Calculated properties

Q: What does r2SCAN+U give for Ni₂BaF₆ [#162] (remark: the magnetic order is undecided)?
A: The net magnetic moment is 0.44 μB per atom.

Task: estimate the a learned potential, on slabs that it relaxed and DFT didn't result for NiIrO4 [Cmmm].
Answer: mean surface energy of the equilibrium shape, from slabs that a learned potential relaxed and DFT didn't 1.33 J/m², share of the equilibrium shape on its main form of face, from slabs that a learned potential relaxed and DFT didn't 40 %, flatness of the equilibrium shape, from slabs that a learned potential relaxed and DFT didn't 1.505, elongation of the equilibrium shape, from slabs that a learned potential relaxed and DFT didn't 1.1 and sphericity of the equilibrium shape, from slabs that a learned potential relaxed and DFT didn't 0.88

Q: What does G0W0 from r2SCAN (with r2SCAN's spin-orbit coupling added) give for MgSr₃Se₄ [#123]?
A: The calculated least direct gap by G0W0 with spin-orbit coupling is 3.46 eV and the calculated excess of the least direct gap over the band gap by G0W0 with spin-orbit coupling is 0.00 eV.

Task: estimate the DFT-r2SCAN result for the (11-21) surface of YAg2Zn3 [P6/mmm].
Answer: work function 3.97 eV

Task: estimate the DFT-r2SCAN result for Heusler ZnCo₂Ge.
Answer: spin polarisation of the current, negative for the minority spin 0.00 %, lowest plasma frequency of any direction 4.64 eV, highest plasma frequency of any direction 4.64 eV, resistivity times mean free path 12.8 10⁻¹⁶ Ω m², resistivity times mean free path, along the best axis 12.8 10⁻¹⁶ Ω m² and resistivity times mean free path, along the worst axis 12.8 10⁻¹⁶ Ω m²

Q: What does DFT-r2SCAN give for the (11-1) surface of NiWO4 [P2/c]?
A: The surface energy is 0.91 J/m².

Q: What does DFT-PBEsol give for Au₁₅Ag₂₀Ti [#25]?
A: The formation energy is -0.05 eV per atom.

Task: estimate the r2SCAN+rVV10 result for Mo₃N₂ [#70].
Answer: density 9.45 g/cm³, energy above competing phases 52 meV/atom, cohesive energy 5.96 eV/atom and states at Fermi level 0.43 per eV per atom

Q: What does r2SCAN+rVV10 give for ordered Mg₀.₂₅Zn₀.₇₅O [#8]?
A: The formation energy is -1.98 eV per atom.

Q: What does DFT-r2SCAN give for ThNi3Si2 [Imma]?
A: The formation energy is -0.64 eV per atom.

Task: estimate the r2SCAN+rVV10 result for Cd2GeSiAs4 [I-4].
Answer: shear modulus 32 GPa and Young's modulus 84 GPa

Task: estimate the the study of a defect in HSE06 (in r2SCAN's lattice) result for a cobalt-on-yttrium substitution (CoY) in Y₂Ba₃O₆ [#139].
Answer: defect's donor level by HSE06, below the conduction-band bottom 3.23 eV, defect's acceptor level by HSE06, above the valence-band top 1.72 eV and defect's deepest level by HSE06, from the nearer band edge 1.72 eV

Q: What does r2SCAN, against HSE06's band edges give for chlorine in an interstitial position (Clᵢ) in Sc₂Se₃ [#70]?
A: The defect's donor level, below the conduction-band bottom is 0.35 eV, the defect's acceptor level, above the valence-band top is 1.11 eV and the defect's deepest level, from the nearer band edge is 0.35 eV.

Q: What does DFT-r2SCAN give for Ag₂PdY [#59]?
A: The net magnetic moment is 0.00 μB per atom.

Task: estimate the DFT-r2SCAN result for V₂SrBa₂O₈ [#160].
Answer: net magnetic moment 0.00 μB per atom

Task: estimate the optB86b-vdW result for TiS₃ [#11].
Answer: net magnetic moment 0.00 μB per atom

Task: estimate the DFT-r2SCAN result for Ti3GeN2 [P63/mmc].
Answer: elongation of the equilibrium shape 1.48, flatness of the equilibrium shape 1, share of the equilibrium shape on its main form of face 36 %, mean surface energy of the equilibrium shape 1.84 J/m², formation energy of a 5 nm particle -1.334 eV per atom and sphericity of the equilibrium shape 0.93

Q: What does HSE06+D3 give for AlCuP₂Se₆ [#146]?
A: The volume is 21.0 Å³ per atom.

Task: estimate the DFT-r2SCAN result for CuPdTi₄ [#65].
Answer: net magnetic moment 0.00 μB per atom

Q: What does DFT-r2SCAN give for a (0 0 1)-oriented Sc₂CaSe₄ surface [#10]?
A: The surface energy is 0.59 J/m².

Task: estimate the r2SCAN+rVV10 result for the (131) surface of Y6Sb5Te [C2/m].
Answer: surface energy 0.71 J/m²

Q: What does DFT-HSE06 give for chalcopyrite SnCdP₂?
A: The calculated band gap is 1.15 eV.
Experiment gives it a band gap of 1.17 eV (chalcopyrite, 298 K, direct).

Task: estimate the r2SCAN+rVV10 result for chlorine in an interstitial position (Clᵢ) in Sn₂AgSb₃ [#9].
Answer: volume that one added Cl atom takes up 11.0 Å³ and change of the cell's net moment with one Cl atom added 0.00 μB

Q: What does DFT-r2SCAN give for a (2 2 1)-oriented Be₂AuTi₂ surface [#127]?
A: The surface energy is 2.50 J/m².

Task: estimate the the study of adsorption in the RPA (on RPBE's orbitals and r2SCAN's structures) result for a (0 0 1)-oriented Al₂Ca₃O₆ surface [#139] (sites: 1).
Answer: adsorption energy of F in the RPA 1.43 eV

Q: What does DFT-r2SCAN give for half-Heusler BiNiMg?
A: The adsorption energy of H by r2SCAN is -0.74 eV.

Task: estimate the G0W0 from r2SCAN (with r2SCAN's spin-orbit coupling added) result for Zn₃As₂O₆ [#55].
Answer: calculated least direct gap by G0W0 with spin-orbit coupling 5.90 eV and calculated excess of the least direct gap over the band gap by G0W0 with spin-orbit coupling 0.00 eV

Task: estimate the HSE06 with spin-orbit coupling where it matters, at 300 K result for Ag₂BaTe₂ [#62].
Answer: density-of-states mass of the holes in HSE06 0.46 mₑ

Q: What does DFT-r2SCAN give for BeRu₂V [#225]?
A: The volume is 12.1 Å³ per atom.

Task: estimate the DFT-PBEsol result for NiFe₈ [#139].
Answer: formation energy 0.06 eV per atom

Q: What does r2SCAN+U give for Cr₇GaCa₈F₄₀ [#2]?
A: The bulk modulus is 81 GPa.

Task: estimate the r2SCAN+rVV10 result for BiCuO2 [P21/m].
Answer: formation energy -1.00 eV per atom